Calculated properties

Compound	Symmetry	Case	Functional	Mean nearest-neighbor separation [Å]	Vertical distance between the film's topmost and bottommost nuclei [Å]	Closest atom–atom distance [Å]
Hf$_{2}$Au$_{3}$ intermetallic	I4/mmm	(110) facet, 7.3 Å thick film	r2SCAN	2.812	5.156	2.785